Computed values

Q: What does r²SCAN give for tetragonal sodium hexafluorostannate (Na2SnF6) (P4_2/mnm)?
A: The centre of the most intense infrared absorption band is 538 cm-1, the intensity of the strongest infrared line is 495 km/mol, the infrared intensity sum is 1493 km/mol and the ωLO,max is 605 cm-1.

Q: What does r2SCAN+rVV10 and r2SCAN give for rhombohedral SrBaTeSe (R3m)?
A: The centre of the most intense infrared absorption band is 119 cm-1, the intensity of the strongest infrared line is 437 km/mol, the infrared intensity sum is 694 km/mol and the ωLO,max is 175 cm-1.

Q: What does r²SCAN give for trigonal V5Tl3O14 (P31m)?
A: The centre of the most intense infrared absorption band is 649 cm-1, the intensity of the strongest infrared line is 8881 km/mol, the infrared intensity sum is 32636 km/mol and the ωLO,max is 1050 cm-1.

Task: estimate the r2SCAN+rVV10 and r2SCAN result for tetragonal RbAlN4H8 (P4/n).
Answer: centre of the most intense infrared absorption band 3545 cm-1, intensity of the strongest infrared line 576 km/mol, infrared intensity sum 4003 km/mol and ωLO,max 3551 cm-1

Q: What does r2SCAN+rVV10 and r2SCAN give for orthorhombic molybdenum difluoride dioxide (MoO2F2) (Cmcm)?
A: The centre of the most intense infrared absorption band is 805 cm-1, the intensity of the strongest infrared line is 1987 km/mol, the infrared intensity sum is 3881 km/mol and the ωLO,max is 1018 cm-1.

Task: estimate the r2SCAN+U and HSE06 result for Cs2Ni(NO3)4 (P-1).
Answer: centre of the most intense infrared absorption band 1327 cm-1, intensity of the strongest infrared line 1342 km/mol, infrared intensity sum 7354 km/mol and ωLO,max 1565 cm-1

Task: estimate the PBEsol+U result for T-lanthanum cuprate (I4/mmm).
Answer: centre of the most intense infrared absorption band 215 cm-1, intensity of the strongest infrared line 2092 km/mol, infrared intensity sum 5822 km/mol and ωLO,max 732 cm-1

Q: What does r2SCAN and HSE06 give for monoclinic RhY2SrO6 (P2_1/c)?
A: The centre of the most intense infrared absorption band is 404 cm-1, the intensity of the strongest infrared line is 1255 km/mol, the infrared intensity sum is 9182 km/mol and the ωLO,max is 710 cm-1.

Task: estimate the r2SCAN+rVV10 and r2SCAN result for orthorhombic cuprous sulfate (Cu2SO4) (Fddd).
Answer: centre of the most intense infrared absorption band 1084 cm-1, intensity of the strongest infrared line 1345 km/mol, infrared intensity sum 3628 km/mol and ωLO,max 1184 cm-1

Task: estimate the r2SCAN+U and HSE06 result for orthorhombic YMO.
Answer: centre of the most intense infrared absorption band 371 cm-1, intensity of the strongest infrared line 714 km/mol, infrared intensity sum 4329 km/mol and ωLO,max 705 cm-1

Task: estimate the r2SCAN+rVV10 and r2SCAN result for monoclinic Y4Te2SeS4 (C2/m).
Answer: centre of the most intense infrared absorption band 254 cm-1, intensity of the strongest infrared line 1652 km/mol, infrared intensity sum 4882 km/mol and ωLO,max 325 cm-1

Task: estimate the r2SCAN+rVV10 and r2SCAN result for trigonal AlSiAsS (P3m1).
Answer: centre of the most intense infrared absorption band 375 cm-1, intensity of the strongest infrared line 656 km/mol, infrared intensity sum 955 km/mol and ωLO,max 515 cm-1

Task: estimate the r²SCAN result for orthorhombic Sm3NS3 (Pnma).
Answer: centre of the most intense infrared absorption band 189 cm-1, intensity of the strongest infrared line 1125 km/mol, infrared intensity sum 5835 km/mol and ωLO,max 598 cm-1

Task: estimate the r²SCAN result for orthorhombic YDS (Y2Si2O7) (Pnma).
Answer: centre of the most intense infrared absorption band 952 cm-1, intensity of the strongest infrared line 1016 km/mol, infrared intensity sum 8742 km/mol and ωLO,max 1075 cm-1

Task: estimate the r2SCAN and HSE06 result for orthorhombic Y3GeO7 (C222_1).
Answer: centre of the most intense infrared absorption band 301 cm-1, intensity of the strongest infrared line 1446 km/mol, infrared intensity sum 8912 km/mol and ωLO,max 733 cm-1

Task: estimate the r2SCAN+U and HSE06 result for triclinic VCu2Ba2F12 (P-1).
Answer: centre of the most intense infrared absorption band 531 cm-1, intensity of the strongest infrared line 779 km/mol, infrared intensity sum 4886 km/mol and ωLO,max 696 cm-1

Q: What does r²SCAN give for triclinic ZrCaGeO5 (P-1)?
A: The centre of the most intense infrared absorption band is 728 cm-1, the intensity of the strongest infrared line is 914 km/mol, the infrared intensity sum is 7683 km/mol and the ωLO,max is 850 cm-1.

Task: estimate the r²SCAN result for rhombohedral zinc(II) selenide (ZnSe) (R3m).
Answer: centre of the most intense infrared absorption band 205 cm-1, intensity of the strongest infrared line 150 km/mol, infrared intensity sum 342 km/mol and ωLO,max 249 cm-1
As measured, ZnSe (zincblende, F-43m) has a zone-centre LO phonon of 250 cm⁻¹ (298 K).

Task: estimate the r2SCAN+rVV10 and PBEsol result for tetragonal GdCsTe4 (P4/nbm).
Answer: centre of the most intense infrared absorption band 124 cm-1, intensity of the strongest infrared line 344 km/mol, infrared intensity sum 443 km/mol and ωLO,max 168 cm-1

Task: estimate the r²SCAN result for BaScS2F (P4/mmm).
Answer: centre of the most intense infrared absorption band 183 cm-1, intensity of the strongest infrared line 1417 km/mol, infrared intensity sum 3609 km/mol and ωLO,max 471 cm-1

Q: What does r2SCAN+U and HSE06 give for trigonal MnCaTeO6 (P312)?
A: The centre of the most intense infrared absorption band is 486 cm-1, the intensity of the strongest infrared line is 3041 km/mol, the infrared intensity sum is 6551 km/mol and the ωLO,max is 740 cm-1.

Task: estimate the r2SCAN+U+rVV10 and r2SCAN+U result for trigonal Mo3CsBr3Cl4 (P-31c).
Answer: centre of the most intense infrared absorption band 305 cm-1, intensity of the strongest infrared line 239 km/mol, infrared intensity sum 660 km/mol and ωLO,max 363 cm-1

Q: What does r²SCAN give for α-Na2S2 (P-62m)?
A: The centre of the most intense infrared absorption band is 207 cm-1, the intensity of the strongest infrared line is 266 km/mol, the infrared intensity sum is 494 km/mol and the ωLO,max is 273 cm-1.

Q: What does r2SCAN+rVV10 and r2SCAN give for monoclinic Ca3AsP (P2_1/c)?
A: The centre of the most intense infrared absorption band is 278 cm-1, the intensity of the strongest infrared line is 501 km/mol, the infrared intensity sum is 2330 km/mol and the ωLO,max is 331 cm-1.